Computed values

ωB97M-V/C-PCM//B3LYP-D4 with no outer waters and a literature proton hydration energy predicts that the dissociation of [TaOF3(OH)(H2O)]⁻ into [TaOF3(OH)2]²⁻ and H⁺ in water (remark: the same calculation in ωB97M-V/SMD missed its lab check) has a pKa at 25 °C of 9.8.
PBE0-D3(BJ)/SMD//B3LYP-D4 with 12 explicit outer waters predicts that the acid dissociation [ZrCl2(OH)2(H2O)2] ⇌ [ZrCl2(OH)3(H2O)]⁻ + H⁺ in water (remark: the same calculation in ωB97M-V/SMD missed its lab check; the method's mean absolute error on like measurements is 2.2 log units) has a pKa at 25 °C of 1.9.
r²SCAN-D4/SMD//B3LYP-D4 with no outer waters and a literature proton hydration energy predicts that the ionization equilibrium CH2N4 ⇌ H⁺ + CHN4⁻ (aqueous) (ligand, in any protonation state: tetrazolate) (remark: the same calculation in ωB97M-V/SMD missed its lab check; the method's mean absolute error on like measurements is 3.4 log units) has a pKa at 25 °C of 7.8.
r²SCAN-D4/SMD//B3LYP-D4 with 12 explicit outer waters gives the reaction [RuF(OH)(H2O)4]²⁺ ⇌ [RuF(OH)2(H2O)3]⁺ + H⁺ in aqueous solution (remark: the same calculation in ωB97M-V/SMD missed its lab check; the method's mean absolute error on like measurements is 2.6 log units) a pKa at 25 °C of -2.3.
PBE0-D3(BJ)/SMD//B3LYP-D4 with 12 explicit outer waters predicts that the reaction [Ni(C3H4N2)(H2O)5]²⁺ ⇌ [Ni(C3H4N2)(OH)(H2O)4]⁺ + H⁺ in aqueous solution (ligand, in any protonation state: imidazole) (remark: the same calculation in ωB97M-V/SMD missed its lab check; the method's mean absolute error on like measurements is 2.2 log units) has a pKa at 25 °C of 5.6.
r²SCAN-D4/SMD//B3LYP-D4 with no outer waters and a literature proton hydration energy gives the dissociation of [Pd(OH)5(H2O)]⁻ into [Pd(OH)6]²⁻ and H⁺ in water (remark: the same calculation in ωB97M-V/SMD missed its lab check; the method's mean absolute error on like measurements is 4.0 log units) a pKa at 25 °C of 9.6.
ωB97M-V/SMD//B3LYP-D4 with no outer waters and a literature proton hydration energy gives the reaction [Si(OH)3(H2O)2]⁺ ⇌ [Si(OH)4] + H2O + H⁺ in aqueous solution (remark: this method missed its lab check; the method's mean absolute error on like measurements is 4.1 log units) a pKa at 25 °C of -16.8 and a standard Gibbs energy of reaction at 25 °C of -96.0 kJ/mol.
LC-ωPBE-D3(BJ)/SMD//B3LYP-D4 with no outer waters and a literature proton hydration energy predicts that the aqueous equilibrium C5H11NO2S ⇌ C5H10NO2S⁻ + H⁺ (ligand, in any protonation state: L-methioninate) (remark: the same calculation in ωB97M-V/SMD missed its lab check; the method's mean absolute error on like measurements is 3.8 log units) has a pKa at 25 °C of 12.6.